Simulation summary

NaZnSb (sodium zinc antimonide) in P4/nmm, no. 129 by hybrid DFT (HSE06) -> calculated smallest direct band-gap energy Eg,dir 0.07 eV, crystallographic density Dx 4.73 g/cm³, energy above the lowest-energy combination of other phases 6 meV atom⁻¹
MgTiNbSn in Ama2 by DFT (r2SCAN) -> largest atom-resolved magnetic moment 0.36 μB, net magnetization 0.00 T, magnitude of the spin polarisation P at the Fermi energy 0.0 %, lowest energy among non-FM spin configurations, referenced to FM -2 meV per magnetic atom
MnBO3 in C2/c, no. 15 by r²SCAN+U -> volume 9 Å^3/atom
V3Cr2C2H4 in I4/mmm, no. 139 by DFT (PBE) -> compression modulus 187 GPa